Within r2SCAN shifted to the HSE06 gap + spin-orbit coupling, tetragonal Sn$_{4}$GeTe$_{5}$ (space group I4, no. 79) is found to have a static refractive index n(0) of 6.88, an electronic contribution to the dielectric constant of 47.4, a n(589 nm) of 3.56, a static electronic birefringence of 1.125, a Δn at 589 nm of 1.957 and a photon energy at which the direct absorption coefficient reaches 1 μm⁻¹ of 0.40 eV.
Within HSE06, monoclinic Ca$_{2}$Ni$_{9}$O$_{13}$ (space group C2/m, no. 12) is found to have a calculated energy gap of 0.00 eV.
VNi3Zn2 (space group P4/mmm) was studied in r2SCAN, where its E$_{f}$ equals -0.23 eV/atom.
C7H3AgN2O6 (space group P21/c) was studied in r2SCAN+rVV10, where its ratio of bulk modulus to shear modulus equals 2.64, its longitudinal speed of sound equals 3.74 km s⁻¹, its transverse speed of sound equals 1.88 km s⁻¹, its Debye sound velocity v$_{D}$ equals 2.10 km s⁻¹, its θ$_{Debye}$ equals 288 K and its minimum phonon thermal conductivity equals 0.88 W/(m·K).
Within r2SCAN, Er8CoGa3 (space group P63mc) is found to have a V$_{zz}$ at the Co nucleus of 1.80 ×10²¹ V/m², an EFG asymmetry (Co) of 0.00, an abs(C$_{Q}$) for Co of 18.3 MHz, a maximum cobalt nuclear quadrupole resonance (NQR) frequency of 3.93 MHz, a V$_{zz}$ at the Ga nucleus of 3.50 ×10²¹ V/m² and an EFG asymmetry (Ga) of 0.63.
Within r2SCAN, tetragonal Sr$_{2}$Au$_{7}$Ge (space group P-4m2, no. 115) is found to have an optical absorption per unit volume of a small spherical particle in water between 400 and 700 nm of 29 μm²/μm³ and an optical absorption per unit volume of a small spherical particle in water between 700 and 1350 nm of 5.5 μm²/μm³.
monoclinic HfZrO (space group P2$_{1}$/c, no. 14) was studied in r2SCAN, where its Fermi-level density of states g(E$_{F}$) in the presence of SOC equals 0.28 per eV per atom and its cohesive energy E$_{c}$ including the spin-orbit interaction equals 6.75 eV/atom.
Within r2SCAN, Sr2Mg15In2 (space group R-3m) is found to have an abs(C$_{Q}$) for In of 49.2 MHz and a maximum indium nuclear quadrupole resonance (NQR) frequency of 8.19 MHz.
Within r2SCAN, Nb2W3 (space group I4/mmm) is found to have an atomic volume of 16.6 Å3/atom.
orthorhombic FeI$_{2}$Br (space group Imm2, no. 44) was studied in r2SCAN+U+rVV10, where its E$_{f}$ equals -0.34 eV/atom.
tetragonal RhRuTaO$_{6}$ (space group P4$_{2}$nm, no. 102) was studied in r2SCAN, where its linear pressure coefficient of E$_{g}$ equals -5.9 meV/GPa, its calculated volume deformation potential of the band gap a$_{V}$ equals 1.51 eV, its calculated hydrostatic deformation potential of the lowest direct gap (dE/d ln V) equals 1.28 eV, its relative change in magnetic moment per unit volumetric strain, (dM/M)/(dV/V) equals 0.50 and its inverse volume compressibility equals 258 GPa.
cubic Ta$_{6}$VPt (space group Pm-3, no. 200) was studied in r2SCAN, where its d$_{NN}$(Ta–Ta) equals 2.57 Å, its NN Ta–V separation equals 2.88 Å and its NN Ta–Pt separation equals 2.89 Å.
Hf5GaSn3 (space group P63/mcm) was studied in r2SCAN, where its Fermi-level density of states g(E$_{F}$) in the presence of SOC equals 0.52 per eV per atom.
LaAsO3 (space group P21/m) was studied in r2SCAN shifted to the HSE06 gap, where its photon energy at which the direct absorption coefficient reaches 1 μm⁻¹ equals 4.13 eV, its calculated excess of the optical onset over the energy gap equals 0.15 eV, its photon energy at which the direct absorption coefficient reaches 10 μm⁻¹ equals 4.96 eV, its α$_{direct}$ at λ = 589 nm equals 0.00 per μm and its limiting efficiency of a 0.5-micrometre-thick solar cell based on the direct absorption spectrum equals 0.0 %.
Within r2SCAN, monoclinic MnAu$_{6}$Zn$_{5}$ (space group P2/m, no. 10) is found to have a Fermi-level density of states g(E$_{F}$) in the presence of SOC of 0.28 per eV per atom.
triclinic La$_{6}$SnO$_{12}$ (space group P-1, no. 2) was studied in r2SCAN, where its V$_{zz}$ at the Sn nucleus equals 8.75 ×10²¹ V/m² and its EFG asymmetry (Sn) equals 0.14.
Within r2SCAN+rVV10, monoclinic C$_{11}$H$_{11}$F$_{3}$O$_{4}$ (space group C2, no. 5) is found to have an E$_{f}$ of -0.52 eV/atom.
tetragonal Hf$_{2}$Pt$_{3}$Au (space group P4mm, no. 99) was studied in r2SCAN, where its optical absorption per unit volume of a small spherical particle in water between 400 and 700 nm equals 8.3 μm²/μm³ and its optical absorption per unit volume of a small spherical particle in water between 700 and 1350 nm equals 8.7 μm²/μm³.
Li6Mn5Fe(BO3)6 (space group Pm) was studied in r2SCAN+U, where its occupation n_3d per Mn atom equals 5.2, its manganese 3d band centre (filled states only, valence band top at zero) equals -2.80 eV, its occupation n_3d per Fe atom equals 6.2, its iron 3d band centre (filled states only, valence band top at zero) equals -3.39 eV, its occupation n_2p per B atom equals 1.1 and its boron 2p band centre (filled states only, valence band top at zero) equals -6.04 eV.
Within r2SCAN, Fe3Zn4 (space group P63/m) is found to have a d$_{NN}$(Fe–Fe) of 2.54 Å, a NN Fe–Zn separation of 2.58 Å and a d$_{NN}$(Zn–Zn) of 2.58 Å.
Within r2SCAN, Nb4MoMn5 (space group P4/mmm) is found to have a Mo local moment of -1.14 μB.
Within r2SCAN, cubic CaPt$_{2}$In$_{3}$ (space group Pn-3m, no. 224) is found to have an average Bader volume of Ca of 13.3 Å3, an average Bader volume of Pt of 29.1 Å3 and an average Bader volume of In of 22.6 Å3.
tetragonal Ti$_{6}$FeRh (space group I4/mmm, no. 139) was studied in r2SCAN, where its average Bader volume of Ti equals 14.1 Å3, its average Bader volume of Fe equals 17.6 Å3 and its average Bader volume of Rh equals 22.4 Å3.
orthorhombic GaSeBr (space group Pmn2$_{1}$, no. 31) was studied in r2SCAN+rVV10, where its V$_{zz}$ at the Br nucleus equals 43.5 ×10²¹ V/m², its EFG asymmetry (Br) equals 0.06, its abs(C$_{Q}$) for Br equals 325 MHz and its maximum bromine nuclear quadrupole resonance (NQR) frequency equals 162 MHz.
Pb2CeF8 (space group C2/m) was studied in r2SCAN+rVV10, where its average QTAIM charge of Pb equals 1.65 e, its average QTAIM charge of Ce equals 2.67 e and its average QTAIM charge of F equals -0.75 e.
monoclinic ZrPt$_{2}$Zn$_{2}$ (space group P2$_{1}$/m, no. 11) was studied in r2SCAN, where its Fermi-level density of states g(E$_{F}$) in the presence of SOC equals 0.34 per eV per atom and its cohesive energy E$_{c}$ including the spin-orbit interaction equals 4.54 eV/atom.
Within r2SCAN, Zr2CuGa3 (space group Fmmm) is found to have an average QTAIM charge of Zr of 1.39 e, an average QTAIM charge of Cu of -0.67 e and an average QTAIM charge of Ga of -0.70 e.
Within r2SCAN+rVV10 shifted to the HSE06 gap, monoclinic Rb$_{2}$BaUTe$_{4}$ (space group P2/m, no. 10) is found to have a static refractive index n(0) of 2.30, an electronic contribution to the dielectric constant of 5.27, a n(589 nm) of 2.54, a static electronic birefringence of 0.162, a Δn at 589 nm of 0.353 and a photon energy at which the direct absorption coefficient reaches 1 μm⁻¹ of 2.30 eV.
cubic Fr$_{2}$Te (space group Fm-3m, no. 225) was studied in r2SCAN + spin-orbit coupling, where its hole-band spin splitting equals 0.00 meV, its spin-splitting parameter α of the valence band equals 0.00 eV Å, its spin splitting of the conduction band equals 0.00 meV and its conduction band spin splitting parameter α$_{c}$ equals 0.00 eV Å.
monoclinic CsNa$_{2}$NpI$_{8}$ (space group P2/m, no. 10) was studied in r2SCAN+U, where its magnetization M equals 0.00 μB/atom.
Within r2SCAN, cubic HfZrFe$_{2}$ (space group Fm-3m, no. 225) is found to have an unscreened free-electron (Drude) plasma energy of 3.94 eV, a lowest plasmon energy of 11.70 eV, a percentage of solar radiation absorbed by an opaque slab of 44 %, a luminous transmittance of a 10 nm thick film of 21 % and an average imaginary part of the interband relative permittivity (800–2500 nm) of 35.
Within r2SCAN, tetragonal AgZn$_{8}$ (space group I4/mmm, no. 139) is found to have an interband contribution to ε$_{2}$ at 0.5 eV of 136, an interband contribution to ε$_{2}$ at 0.75 eV of 94, an interband contribution to ε$_{2}$ at 1 eV of 56, an interband contribution to ε$_{2}$ at 1.25 eV of 29, an interband contribution to ε$_{2}$ at 1.5 eV of 18 and an interband contribution to ε$_{2}$ at 2 eV of 10.